We ran DFT (r2SCAN) on a random solid solution of Lu<sub>x</sub>Gd<sub>1−x</sub>TaO<sub>4</sub> (x = 0.75) (space group P2/c, monoclinic) and found that its average Lu–O nearest-neighbor distance is 2.34 Å and its average Gd–O nearest-neighbor distance is 2.39 Å.
We ran DFT (r2SCAN) on a random solid solution of LuAg<sub>2</sub>Au<sub>2</sub> (space group I4/m, tetragonal) and found that its average Lu–Ag nearest-neighbor distance is 3.01 Å, its average Lu–Au nearest-neighbor distance is 2.95 Å, its ⟨d<sub>NN</sub>(Ag–Ag)⟩ is 2.95 Å, its average Ag–Au nearest-neighbor distance is 2.96 Å and its ⟨d<sub>NN</sub>(Au–Au)⟩ is 3.01 Å.
We ran DFT (r2SCAN) on a random solid solution of ZnSe<sub>1−x</sub>S<sub>x</sub> (x = 0.109) (space group F-43m, cubic) and found that its average Zn–Se nearest-neighbor distance is 2.45 Å and its average Zn–S nearest-neighbor distance is 2.36 Å.
We ran DFT (r2SCAN) on a random alloy of In0.633Sc0.367N (space group P63mc) and found that its average In–N nearest-neighbor distance is 2.16 Å and its average Sc–N nearest-neighbor distance is 2.11 Å.
We ran r2SCAN+rVV10 on a random solid solution of GeSe<sub>1−x</sub>Te<sub>x</sub> (x = 0.062) (space group Pnma, orthorhombic) and found that its average Ge–Se nearest-neighbor distance is 2.56 Å and its average Ge–Te nearest-neighbor distance is 2.74 Å.
When a random solid solution of Ni<sub>3</sub>Si<sub>0.5</sub>Ge<sub>0.5</sub> (space group Pm-3m, cubic) is calculated with DFT (r2SCAN), the average Ni–Si nearest-neighbor distance is 2.46 Å and the average Ni–Ge nearest-neighbor distance is 2.49 Å.
When a random solid solution of (Bi<sub>x</sub>V<sub>1−x</sub>)<sub>2</sub>Te<sub>3</sub> (x = 0.75) (space group R-3m, rhombohedral) is calculated with r2SCAN+rVV10, the average Bi–Te nearest-neighbor distance is 3.14 Å and the average V–Te nearest-neighbor distance is 2.84 Å.
We ran DFT (r2SCAN) on a random solid solution of In<sub>x</sub>Sc<sub>1−x</sub>TaO<sub>4</sub> (x = 0.5) (space group P2/c, monoclinic) and found that its average In–O nearest-neighbor distance is 2.16 Å and its average Sc–O nearest-neighbor distance is 2.12 Å.
We ran r2SCAN+rVV10 on a random solid solution of Pb<sub>x</sub>Mg<sub>1−x</sub>Se (x = 0.889) (space group Fm-3m, cubic) and found that its average Pb–Se nearest-neighbor distance is 3.07 Å and its average Mg–Se nearest-neighbor distance is 2.85 Å.
We ran r2SCAN+U on a random solid solution of Co<sub>x</sub>Zn<sub>1−x</sub>TiO<sub>3</sub> (x = 0.25) (space group R-3, rhombohedral) and found that its average Co–O nearest-neighbor distance is 2.12 Å and its average Zn–O nearest-neighbor distance is 2.13 Å.
When a random solid solution of Nb<sub>3</sub>In<sub>0.75</sub>Bi<sub>0.25</sub> (space group Pm-3n, cubic) is calculated with DFT (r2SCAN), the average Nb–In nearest-neighbor distance is 2.97 Å and the average Nb–Bi nearest-neighbor distance is 3.01 Å.
When a random alloy of SrAg0.5Cu0.5As (space group P63/mmc) is calculated with DFT (r2SCAN), the average Ag–As nearest-neighbor distance is 2.61 Å and the average Cu–As nearest-neighbor distance is 2.46 Å.
When a random solid solution of Mo<sub>x</sub>Cr<sub>1−x</sub>Si<sub>2</sub> (x = 0.119) (space group P6<sub>2</sub>22, hexagonal) is calculated with DFT (r2SCAN), the average Mo–Si nearest-neighbor distance is 2.55 Å and the average Cr–Si nearest-neighbor distance is 2.50 Å.
We ran r2SCAN+U on a random alloy of Zn0.75Mg0.25V2O4 (space group I41/a) and found that its average Zn–O nearest-neighbor distance is 1.97 Å and its average Mg–O nearest-neighbor distance is 1.97 Å.
When a random solid solution of CaAu<sub>x</sub>Cu<sub>1−x</sub>In<sub>2</sub> (x = 0.25) (space group Cmcm, orthorhombic) is calculated with DFT (r2SCAN), the average Ca–Au nearest-neighbor distance is 3.18 Å, the average Ca–Cu nearest-neighbor distance is 3.17 Å, the average Au–In nearest-neighbor distance is 2.84 Å and the average Cu–In nearest-neighbor distance is 2.75 Å.
We ran DFT (r2SCAN) on a random solid solution of Cu<sub>2</sub>CdSiSe<sub>1.5</sub>S<sub>2.5</sub> (space group Pmn2<sub>1</sub>, orthorhombic) and found that its average Cu–Se nearest-neighbor distance is 2.43 Å, its average Cu–S nearest-neighbor distance is 2.30 Å, its average Cd–Se nearest-neighbor distance is 2.64 Å, its average Cd–S nearest-neighbor distance is 2.57 Å, its average Si–Se nearest-neighbor distance is 2.29 Å and its average Si–S nearest-neighbor distance is 2.15 Å.
When a random solid solution of Pd<sub>2</sub>Si<sub>0.476</sub>As<sub>0.524</sub> (space group P-62m, hexagonal) is calculated with DFT (r2SCAN), the average Pd–Si nearest-neighbor distance is 2.55 Å and the average Pd–As nearest-neighbor distance is 2.63 Å.
When a random solid solution of HgS<sub>1−x</sub>Te<sub>x</sub> (x = 0.881) (space group P3<sub>2</sub>21, trigonal) is calculated with r2SCAN+rVV10, the average Hg–S nearest-neighbor distance is 2.44 Å and the average Hg–Te nearest-neighbor distance is 2.72 Å.
When a random solid solution of Cu<sub>3</sub>AsS<sub>2</sub>Se<sub>2</sub> (space group I-42m, tetragonal) is calculated with DFT (r2SCAN), the average Cu–S nearest-neighbor distance is 2.27 Å, the average Cu–Se nearest-neighbor distance is 2.40 Å, the average As–S nearest-neighbor distance is 2.30 Å and the average As–Se nearest-neighbor distance is 2.42 Å.
When a random solid solution of SrW<sub>x</sub>Mo<sub>1−x</sub>O<sub>4</sub> (x = 0.65) (space group I4<sub>1</sub>/a, tetragonal) is calculated with DFT (r2SCAN), the average W–O nearest-neighbor distance is 1.79 Å and the average Mo–O nearest-neighbor distance is 1.77 Å.
When a random solid solution of Ta<sub>2</sub>V<sub>0.25</sub>Co<sub>0.75</sub>O<sub>6</sub> (space group P4<sub>2</sub>/mnm, tetragonal) is calculated with r2SCAN+U, the average V–O nearest-neighbor distance is 2.12 Å and the average Co–O nearest-neighbor distance is 2.11 Å.
We ran DFT (r2SCAN) on a random solid solution of Ti(O<sub>1−x</sub>Se<sub>x</sub>)<sub>2</sub> (x = 0.031) (space group Pbca, orthorhombic) and found that its average Ti–O nearest-neighbor distance is 1.98 Å and its average Ti–Se nearest-neighbor distance is 2.39 Å.
When a random solid solution of La<sub>3</sub>Ir<sub>0.875</sub>Nb<sub>0.125</sub>O<sub>7</sub> (space group Cmcm, orthorhombic) is calculated with DFT (r2SCAN), the average Ir–O nearest-neighbor distance is 1.99 Å and the average Nb–O nearest-neighbor distance is 2.00 Å.
When a random solid solution of Zn<sub>x</sub>Ru<sub>1−x</sub>Se (x = 0.933) (space group F-43m, cubic) is calculated with DFT (r2SCAN) (remark: Its Ru was calculated without spin, though such an ion may have a moment. In our three tests the state with spin was the lower, so these values may be a wrong state's), the average Zn–Se nearest-neighbor distance is 2.45 Å and the average Ru–Se nearest-neighbor distance is 2.41 Å.